Calculations on CuAl<sub>5</sub>Se<sub>8</sub> (#216) with r²SCAN yield a density of 4.70 g/cm³, a formation energy with respect to competing phases of 30 meV atom⁻¹ and an E<sub>coh</sub> of 3.91 eV/atom.
Calculations on Na on Al's site in Al2CS (I-42d) with the study of a defect (r2SCAN, against HSE06's band edges) yield a formation energy of the defect with the Fermi level at mid-gap, under growth conditions that favour it of 4.21 eV.
Experiment gives Cu2HgSiTe4 (I-42m) a density of 6.551 g/cm³ (stannite, 300 K, X-ray). With r2SCAN+rVV10, we obtain for stannite-type Cu<sub>2</sub>HgSiTe<sub>4</sub> a density of 6.53 g/cm³, a formation energy with respect to competing phases of 0 meV atom⁻¹ and an E<sub>coh</sub> of 3.11 eV/atom.
With r²SCAN, we obtain for W<sub>7</sub>Mo (#166) a degree of elongation of the equilibrium particle shape of 1, a Wulff shape flatness of 1, a percentage of total facet area from the dominant form in the equilibrium morphology of 23.8 %, a Wulff-averaged surface energy of 3.59 J m-2, a formation energy ΔE<sub>f</sub> for a 5 nm crystallite of 0.440 eV/atom and a sphericity of the Wulff shape of 0.96.
Calculations on CuZnGaSe<sub>3</sub> (#21) with r²SCAN yield a magnetic moment of 0.00 μB/atom.
Calculations on inverse Heusler Fe<sub>2</sub>CoSi with r²SCAN yield a degree of elongation of the equilibrium particle shape of 1, a Wulff shape flatness of 1, a percentage of total facet area from the dominant form in the equilibrium morphology of 54 %, a Wulff-averaged surface energy of 2.407 J m-2, a formation energy ΔE<sub>f</sub> for a 5 nm crystallite of -0.114 eV/atom and a sphericity of the Wulff shape of 0.96.
Calculations on ScMg<sub>3</sub>Au<sub>2</sub>(010) surface (#26) with r²SCAN yield an OH adsorption energy using the regularized-restored SCAN (r²SCAN) functional of -1.96 eV, an E<sub>ad</sub> of Cl using r²SCAN of -2.34 eV and a r²SCAN adsorption energy difference ΔE_Cl − ΔE_OH of -0.381 eV.
With r²SCAN, we obtain for Ni2ZrGe (P21/c) a density of 8.19 g/cm³, an E<sub>coh</sub> of 5.32 eV/atom and a DOS at the Fermi level of 0.408 per eV per atom.